According to PET-OMAD-S (machine-learned potential), the (110) surface of Ag2Al in P4/nmm (8.1 Å film) has a surface energy of 1.09 J/m².

According to GGA-PBEsol, a (100) slab of Ag-Al compound Ag₄Al₅ in P1̄ (d_slab = 12.1 Å) has a surface energy of 1.14 J/m².

According to r²SCAN, the (001) surface of Ba2Si in Pnma (10.0 Å film) has a surface energy of 0.44 J/m².

According to MACE-MPA-0 (machine-learned potential), a (112̄0) slab of Hg₃ZnSe₂Te₂ in R3m (d_slab = 8.8 Å) has a surface energy of 0.05 J/m².

At the HISS level, a (112̄0) slab of tantalum molybdenum nitride Ta₂MoN₃ in P6̄m2 (d_slab = 8.7 Å) (remark: doubtful: it includes the strain energy of another functional's geometry) shows a surface energy of 2.86 J/m².

At the HSE level, the (100) surface of Pt2Pd3Zn2 in C2/m (13.1 Å film) (remark: doubtful: it includes the strain energy of another functional's geometry) shows a surface energy of 1.65 J/m².

According to r2SCAN+SOC, a (112̄0) slab of ditantalum nitride in P3̄1m (d_slab = 7.9 Å) (remark: doubtful: it includes the strain energy of another functional's geometry) has a surface energy of 3.38 J/m².

According to r²SCAN, a (001) slab of Co-Pt compound CoPt in P4/nmm (d_slab = 14.4 Å) has a surface energy of 1.84 J/m².

At the GGA-PBEsol level, a (110) slab of Mo-Co-Al compound MoCo₂Al in P4/mmm (d_slab = 3.8 Å) shows a surface energy of 2.83 J/m².

According to HSE, a (100) slab of tantalum tungsten carbide Ta₅WC₆ in C2/m (d_slab = 14.1 Å) (remark: doubtful: it includes the strain energy of another functional's geometry) has a surface energy of 3.29 J/m².

At the r2SCAN+D3(BJ)+SOC level, a (010) slab of Mg-Y-Cu compound Mg₂Y₂Cu in Ibam (d_slab = 13.5 Å) (remark: doubtful: it includes the strain energy of another functional's geometry) shows a surface energy of 1.18 J/m².

According to optPBE-vdW, the (100) surface of In3Ga2Sb5 in I-4m2 (4.5 Å film) (remark: doubtful: it includes the strain energy of another functional's geometry) has a surface energy of 0.41 J/m².

According to GGA-PBEsol, the (100) surface of La2Ni2In in P4/mbm (3.8 Å film) has a surface energy of 1.10 J/m².

According to r2SCAN+SOC, a (100) slab of InGa₂As₂Sb in I4̄m2 (d_slab = 6.3 Å) (remark: doubtful: it includes the strain energy of another functional's geometry) has a surface energy of 0.62 J/m².

At the mBEEF level, a (100) slab of strontium palladium silicide SrPd₄Si₄ in I4/m (d_slab = 8.3 Å) (remark: doubtful: it includes the strain energy of another functional's geometry) shows a surface energy of 1.18 J/m².

According to EAM (force field), the (100) surface of Ni3Al2 in Fdd2 (6.3 Å film) (remark: doubtful: the cells may differ in a second way, such as a distortion that only some of them made, so their differences needn't come from the stated change) has a surface energy of 1.85 J/m².